Task: estimate the r²SCAN result for Hf(AsO4)F (No. 12).
Answer: hole Fröhlich coupling constant 8.4 and electron Fröhlich coupling constant 3.8